First-principles data

Within r2SCAN, SrCaCu2Zn2 (P-3m1) is found to have a ⟨V_Bader⟩(Sr) of 20.7 Å³, a ⟨V_Bader⟩(Ca) of 14.2 Å³, a ⟨V_Bader⟩(Cu) of 24.5 Å³ and a ⟨V_Bader⟩(Zn) of 24.0 Å³.
Within r2SCAN, Fe2NiPd (I4/mmm) is found to have a ⟨V_Bader⟩(Fe) of 11.0 Å³, a ⟨V_Bader⟩(Ni) of 11.9 Å³ and a ⟨V_Bader⟩(Pd) of 16.0 Å³.